{"formula": "amorphous InGaZnO4 (cooled at 270 K/ps)", "case": "Zn atom (bonded to 5 O; 3.72 Å from the defect) at an O vacancy holding one H (charge -1; as H on metal; the missing O was bonded to 2 In and 1 Ga; nearest metals In at 1.8 Å, Ga at 2.1 Å, In at 2.4 Å, In at 3.5 Å and Ga at 3.5 Å)", "xc": "HSE06 on r²SCAN geometries", "remark": "such values missed their lab check; a learned potential made the glass; it may ionize in a larger cell; metals trap two of the electrons, and in HSE06 such forms are almost never as stable as charge +1", "C_Q(⁶⁷Zn) [MHz]": 16.6}